Simulation summary

r2SCAN predicts that the C-S pair (interstitial C and S on Cu's site) in cubic Cu (space group Fm3̄m) (supercell: 108 sites, separation: 3.43 Å, shared host neighbors: none, Cu neighbors of C: 6) has an off-center displacement of S of 0.35 Å.